DFT results

The model's only Mo atom bonded to ten Mo and one Hf in the electrode in a stack of monoclinic HfO2(010) between Mo(110) electrodes was studied in PBEsol on r²SCAN geometries (remark: atoms' shifts narrowly missed their lab check; one small model of the interface), where its initial-state Mo 3d CLS vs. the electrode-interior average equals -0.20 eV.